Q: What does rVV10+U give for RbCrS2 (R3m) (+2% biaxial strain in the (10-10) plane, other dimensions held)?
A: The net moment is 0.8 μB per atom.

Task: estimate the PET-OMat-S (machine-learned potential) result for TiCrRu₅Ir (Amm2).
Answer: lowest optical phonon at the zone centre (negative if imaginary) 100.0 cm⁻¹

Q: What does PET-MAD-S 1.6 (machine-learned potential) give for Ga₂AlP₂As (P3m1) (+3.6% biaxial strain in the (0001) plane, other dimensions held)?
A: The energy relative to the unstrained cell is 29.41 meV/atom and the mean in-plane stress, positive in tension is 5.751 GPa.

Q: What does r²SCAN+D3(BJ) give for ZrGe₂O₆ (P-31m)?
A: The lowest optical phonon at the zone centre (negative if imaginary) is 182.5 cm⁻¹, the mean electronic relative permittivity is 4.263, the long-wavelength refractive index (mean over directions) is 2.065 and the birefringence (extraordinary less ordinary index) is 0.003.

Task: estimate the LDA result for Heusler TiPd₂Sn (remark: without LO-TO splitting).
Answer: top optical phonon 182 cm⁻¹

Q: What does LDA give for TlRbSe (F-43m)?
A: The energy of formation is -0.6 eV per atom.

Task: estimate the r²SCAN+rVV10 result for TiSnSeTe3 (P3m1).
Answer: volume 28 Å³ per atom

Task: estimate the LDA result for A15 V₃Ir (Pm-3n) (+2.25% shear strain between [001] and [110]).
Answer: density of states within about 0.2 eV of the Fermi level 0.675 states/eV per atom, energy relative to the unstrained cell 2.266 meV/atom and shear stress 2.496 GPa